DFT results

Crystal & Symmetry & Method & Result \\
\hline
Ni$_{6}$SiGa & P4/mmm & WC & total magnetic moment per atom 0.1 μB per atom \\
SnHfTe4 & C2/m, #12 & BEEF-vdW & formation enthalpy -0.4 eV atom⁻¹ \\